Simulation summary

With DFT (r2SCAN), we obtain for CoH8Mg2Na in P-3m1, trigonal a mean Bader charge (Na) of 0.89 e, a mean Bader charge (Mg) of 1.68 e, a mean Bader charge (Co) of 0.11 e and a mean Bader charge (H) of -0.55 e. Calculations on Dy4Sb3 in I-43d, cubic with r2SCAN+rVV10 yield a mean Bader charge (Dy) of 1.38 e and a mean Bader charge (Sb) of -1.84 e. Calculations on As2ClO10Y5 in C2/m, monoclinic with DFT (r2SCAN) yield a mean Bader charge (Y) of 2.25 e, a mean Bader charge (As) of 1.73 e, a mean Bader charge (O) of -1.39 e and a mean Bader charge (Cl) of -0.81 e. With DFT (r2SCAN), we obtain for Zr6GaC4 in Cmcm a mean Bader charge (Zr) of 1.70 e, a mean Bader charge (Ga) of -1.70 e and a mean Bader charge (C) of -2.12 e. With DFT (r2SCAN), we obtain for NaCu2AsSe4 in I-42m a mean Bader charge (Na) of 0.85 e, a mean Bader charge (Cu) of 0.44 e, a mean Bader charge (As) of 0.61 e and a mean Bader charge (Se) of -0.58 e. With DFT (r2SCAN), we obtain for GaPd2Sc4Zn in R-3m, rhombohedral a mean Bader charge (Sc) of 1.54 e, a mean Bader charge (Pd) of -1.86 e, a mean Bader charge (Zn) of -1.12 e and a mean Bader charge (Ga) of -1.33 e. With r2SCAN+rVV10, we obtain for BiSe2SiY4 in P2/m, monoclinic a mean Bader charge (Y) of 1.73 e, a mean Bader charge (Si) of -2.16 e, a mean Bader charge (Bi) of -1.71 e and a mean Bader charge (Se) of -1.53 e. With DFT (r2SCAN), we obtain for Ti5PtZn4 in P4/mmm a mean Bader charge (Ti) of 1.17 e, a mean Bader charge (Pt) of -1.77 e and a mean Bader charge (Zn) of -1.03 e. Calculations on C2Ta2Zr in Immm, orthorhombic with DFT (r2SCAN) yield a mean Bader charge (Zr) of 1.68 e, a mean Bader charge (Ta) of 1.28 e and a mean Bader charge (C) of -2.12 e. With DFT (r2SCAN), we obtain for Pd3ZnZr2 in P4mm, tetragonal a mean Bader charge (Zr) of 1.67 e, a mean Bader charge (Pd) of -1.03 e and a mean Bader charge (Zn) of -0.26 e. With r2SCAN+rVV10, we obtain for CaNSr in R3m, rhombohedral a mean Bader charge (Sr) of 1.10 e, a mean Bader charge (Ca) of 0.94 e and a mean Bader charge (N) of -2.04 e. Calculations on F6OZn4 in P42/nmc, tetragonal with DFT (r2SCAN) yield a mean Bader charge (Zn) of 1.48 e, a mean Bader charge (O) of -1.25 e and a mean Bader charge (F) of -0.78 e. Calculations on Ca4Pd7Au6 in Im-3m with DFT (r2SCAN) yield a mean Bader charge (Ca) of 1.43 e, a mean Bader charge (Pd) of -0.31 e and a mean Bader charge (Au) of -0.59 e. Calculations on Cs3BiPa2O9 in P-3m1 with DFT (r2SCAN) yield a mean Bader charge (Cs) of 0.83 e, a mean Bader charge (Bi) of 2.50 e, a mean Bader charge (Pa) of 2.95 e and a mean Bader charge (O) of -1.21 e. Calculations on GaSnZn in F-43m, cubic with DFT (r2SCAN) yield a mean Bader charge (Zn) of -0.08 e, a mean Bader charge (Ga) of 0.04 e and a mean Bader charge (Sn) of 0.04 e. With DFT (r2SCAN), we obtain for Co3CrTi4 in P4/mmm, tetragonal a mean Bader charge (Ti) of 1.22 e, a mean Bader charge (Cr) of -0.93 e and a mean Bader charge (Co) of -1.32 e. Calculations on CoFeRuV in Pmmm, orthorhombic with DFT (r2SCAN) yield a mean Bader charge (V) of 1.06 e, a mean Bader charge (Fe) of 0.34 e, a mean Bader charge (Co) of -0.37 e and a mean Bader charge (Ru) of -1.03 e. Calculations on PdPt3S6Tl2 in P-3m1, trigonal with DFT (r2SCAN) yield a mean Bader charge (Tl) of 0.64 e, a mean Bader charge (Pd) of 0.57 e, a mean Bader charge (Pt) of 0.20 e and a mean Bader charge (S) of -0.41 e. Calculations on CaN2Ti in Pmmn, orthorhombic with DFT (r2SCAN) yield a mean Bader charge (Ca) of 1.50 e, a mean Bader charge (Ti) of 1.98 e and a mean Bader charge (N) of -1.74 e. Calculations on F6Li2Re in P42/mnm, tetragonal with DFT (r2SCAN) yield a mean Bader charge (Li) of 0.92 e, a mean Bader charge (Re) of 2.55 e and a mean Bader charge (F) of -0.73 e. With DFT (r2SCAN), we obtain for V2CrPd9 in P4/mmm a mean Bader charge (V) of 1.28 e, a mean Bader charge (Cr) of 0.98 e and a mean Bader charge (Pd) of -0.39 e. With r2SCAN+rVV10, we obtain for KAgThCl6 in P-31c a mean Bader charge (K) of 0.87 e, a mean Bader charge (Ag) of 0.63 e, a mean Bader charge (Th) of 2.63 e and a mean Bader charge (Cl) of -0.69 e. Calculations on K7Pt4(CN)16·6H2O in P-1, triclinic with r2SCAN+rVV10 yield a mean Bader charge (K) of 0.89 e, a mean Bader charge (Pt) of 0.69 e, a mean Bader charge (C) of 0.88 e, a mean Bader charge (O) of -1.23 e, a mean Bader charge (N) of -1.44 e and a mean Bader charge (H) of 0.61 e. With DFT (r2SCAN), we obtain for Ag16MgSr2 in R3m, rhombohedral a mean Bader charge (Sr) of 1.43 e, a mean Bader charge (Mg) of 1.48 e and a mean Bader charge (Ag) of -0.27 e. With DFT (r2SCAN), we obtain for NbV3W2 in Cmmm, orthorhombic a mean Bader charge (Nb) of 0.11 e, a mean Bader charge (V) of 0.57 e and a mean Bader charge (W) of -0.92 e. Calculations on Sr6N2Po3 in I4/mmm with r2SCAN+rVV10 yield a mean Bader charge (Sr) of 1.41 e, a mean Bader charge (N) of -1.99 e and a mean Bader charge (Po) of -1.48 e. With DFT (r2SCAN), we obtain for Cs3O4V in Pnma, orthorhombic a mean Bader charge (Cs) of 0.85 e, a mean Bader charge (V) of 2.20 e and a mean Bader charge (O) of -1.19 e. With r2SCAN+rVV10, we obtain for Cs2ZrTe3 in Cmcm a mean Bader charge (Cs) of 0.78 e, a mean Bader charge (Zr) of 1.75 e and a mean Bader charge (Te) of -1.11 e. With r2SCAN+rVV10, we obtain for As3Ca3Sr2 in P63/mcm, hexagonal a mean Bader charge (Sr) of 1.35 e, a mean Bader charge (Ca) of 1.31 e and a mean Bader charge (As) of -2.12 e. Calculations on As3GaPt4Sr2 in P-4m2, tetragonal with DFT (r2SCAN) yield a mean Bader charge (Sr) of 1.43 e, a mean Bader charge (Pt) of -0.81 e, a mean Bader charge (Ga) of 0.54 e and a mean Bader charge (As) of -0.05 e. With DFT (r2SCAN), we obtain for B3O9RbZn4 in P2/c, monoclinic a mean Bader charge (Rb) of 0.89 e, a mean Bader charge (Zn) of 1.35 e, a mean Bader charge (B) of 2.41 e and a mean Bader charge (O) of -1.51 e. With r2SCAN+rVV10, we obtain for ordered NaI0.25Cl0.75 in P2/c, monoclinic a mean Bader charge (Na) of 0.88 e, a mean Bader charge (I) of -0.83 e and a mean Bader charge (Cl) of -0.89 e.